Computed values

At the MACE-MPA-0 (machine-learned potential) level, the neutral V(Ru) defect in Ba3CaRu2O9 (P-3m1) (30-atom cell, μi = μi(pure element)) shows a formation energy of 6.92 eV.
According to DFT-LDA, the (100) surface plane of FeB-type HfSi (d_slab = 17.0 Å) has a mean distance to the nearest neighbour of 2.534 Å, a distance between the film's outermost nuclei of 15.36 Å and a shortest distance between two atoms of 2.402 Å.
At the GGA-PBE level, the (001) surface plane of ZrAs2 (Pnma) (d_slab = 13.7 Å) (remark: doubtful) shows a density of states within about 0.2 eV of the Fermi level of 0.096 states/eV per atom.
At the SevenNet-l3i5+D3(BJ) (machine-learned potential) level, ordered In0.5Al0.5P0.5As0.5 (Cc) shows a volume of 24.1 Å³ per atom.
At the GGA-PBEsol level, the neutral Zr(Pb) defect (site 2 of 2) in ordered PbZr0.5Ti0.5O3 (P4mm) (30-atom cell, μi = μi(pure element)) shows a formation energy of -1.75 eV.
At the DFT-LDA level, the neutral Se(i) defect in ordered W0.25Mo0.75Se2 (P-6m2) (36 atoms/cell) shows a theoretical widest gap near the Fermi level of 0.418 eV and a theoretical gap between filled and empty levels of 0.418 eV.
According to optB88-vdW, the (10-10) surface plane of hexagonal CdSe (d_slab = 7.5 Å) has an electron affinity of 4.59 eV. Measurements on CdSe (wurtzite, P63mc) find an electron affinity of 4.95 eV (300 K).
At the GGA-PBEsol level, the (11-20) surface plane of Ge2SiC (P3m1) (d_slab = 5.3 Å) shows a work function of 4.78 eV.
According to GGA-PBEsol, the Fe(Ni) defect in MnP-type NiGe (6.25% Fe-doped) has a density of states within about 0.4 eV of the Fermi level of 0.334 states/eV per atom.
According to GGA-PBE, a neutral C-on-Si antisite in SnSiC2 (P-4m2) (32-atom cell, from the pure elements) has a formation energy of 4.68 eV.
At the GGA-PBEsol level, the (001) surface of Ru2GeSi (P21) (4.8 Å film) shows a mean distance to the nearest neighbour of 2.423 Å, a distance between the film's outermost nuclei of 3.675 Å and a shortest distance between two atoms of 2.365 Å.
At the GGA-PBEsol level, the (100) surface plane of ScTaB2 (Pmn21) (d_slab = 7.8 Å) shows a density of states within about 0.2 eV of the Fermi level of 0.434 states/eV per atom.
According to PET-OMat-S (machine-learned potential), Cu2Sb-type MnAlGe has a formation energy of -0.23 eV per atom.
At the GGA-PBE level, the (110) surface plane of CsCl-type CoFe (d_slab = 6.0 Å) shows a density of states within about 0.2 eV of the Fermi level of 0.788 states/eV per atom, a spin polarisation near the Fermi level of -53.11 % and a largest spin moment on one atom of 2.869 μB.
At the r2SCAN meta-GGA level, Y2AlGaO6 (R-3) (remark: doubtful: it includes the strain energy of another functional's geometry) shows an energy of mixing from YAlO3 and YGaO3 in the R-3c structure of 3.772 meV/atom.
According to GGA-PBE, a neutral N interstitial in CuO (P42/mmc) (32-atom cell, Cu-rich) (remark: doubtful: it includes the strain energy of another functional's geometry) has a formation energy of 2.90 eV.